Simulation summary

Crystal, System, Functional, Elastic strain energy [meV/atom], σ_uniaxial (tensile > 0) [GPa]
kawazulite (Bi2Te2Se), uniaxially strained by -0.75% along [1-100], MACE-MPA-0+D3(BJ) (machine-learned potential), 0.235, -0.322